Simulation summary

1. surface reaction H$_{2}$(ad) → 2 H(ad) on Ru(0001) with coadsorbed PF$_{3}$ (2.9 nm⁻²), cell cross-section 1.02 nm^2: harmonic transition-state theory on r²SCAN+rVV10//rev-vdW-DF2 (remark: the same calculation in rev-vdW-DF2 missed its lab check on clean surfaces' barriers) log10 of the reverse rate constant in s⁻¹ at 300 °C, per site at unit coverages 8.1, log10(reaction probability per collision from the gas) at 300 °C, site blocking by the layer ignored 0.0